DFT results

r2SCAN meta-GGA predicts that an O atom (bonded to 2 In, 1 Ga and 1 Zn at 2.03 to 2.21 Å) in amorphous InGaZnO4 of low density (4.75 g/cm³) (defect-free, quenched sample 1) (remark: such values missed their lab check; a learned potential made the glass) has a ¹⁷O quadrupolar coupling constant C_Q of -1.52 MHz and an EFG asymmetry parameter η of 0.84. r2SCAN+rVV10 predicts that the band of the antisymmetric Si-C stretch of CH3 bonded to Si (mixed with the rock of CH3 bonded to Si; one mode per cell) at the reacting site after the step SiMe3(NMe2) → SiMe3* + NMe2* on bare AlN(10-10) (0.9 nm² supercell) (remark: not checked against measurements; the product may have lower forms) has an IR intensity per cell with the field normal to the surface of 0.0 km/mol. r2SCAN meta-GGA gives O-site Cl in amorphous In-Ga mixed oxide ([In]:[Ga] = 1:1) (averaged over sites, E_F = CBM, ½Cl₂ and ½O₂ references) (remark: a learned potential made the glass; not checked against measurements) a defect formation energy, q = +1 of 1.90 eV. rev-vdW-DF2 gives the reaction CH3CHC(O)CHCCC* → CH2CHC(O)CHCCC* + H* on Ir(211) a stretched C-H bond length in the TS geometry (bond breaking) of 1.44 Å, a ν_imag of the transition state (magnitude, slab frozen) of 740 1/cm, a transition-state net Bader charge of the adsorbate of -0.87 e and a ZPE correction to E_a,fwd of -0.13 eV. HSE06+rVV10 on r2SCAN+rVV10 geometries predicts that single Hf atom on free-standing ML 1T-PtSe₂ with a top-bottom Se vacancy pair at the shortest possible separation (as adsorbed, periodic sheet model with 46 atoms) (remark: the spin state depends on the k-mesh) has an energy of the highest occupied state referenced to the atom-side vacuum level of -5.59 eV and an ε_LUMO relative to E_vac on the atom's side of -4.82 eV. PBE0-D3(BJ)//ωB97X-D3(BJ) gives the gas-phase ion-pair formation e⁻ + Mo(CO)(CNMe) → Mo(CNMe)⁻ + CO⁺ + e⁻ (CNMe: methyl isocyanide) (remark: not checked against measurements; a ground state's spin is unsure) a thermochemical onset at 0 K of 14.97 eV. harmonic transition-state theory on optB88-vdW//rev-vdW-DF2 predicts that the elementary step CH₂C(C)CH* + * → CH₂CC* + CH* on Ru(0001) (remark: the same calculation in rev-vdW-DF2 missed its lab check on barriers) has a log10(k_f/s⁻¹) at 200 °C of 5.9, a log10(k_f/s⁻¹) at 300 °C of 7.2, a log10(k_f/s⁻¹) at 400 °C of 8.2 and a base-10 logarithm of the per-site reverse rate constant in s⁻¹ at 300 °C and unit coverages of 1.6. optB88-vdW//rev-vdW-DF2 gives the reaction SiH3OC(CH3)(CHC(CH3)(O))* → acac* + SiH3* on Sc/Si-terminated ScSi(010) (axes c < a < b) (acac: acetylacetonate) (remark: not checked against measurements; the program warned about an electronic state; a lower, chelated state may have been missed) a ΔE_r (each adsorbed species calculated separately) of -0.53 eV.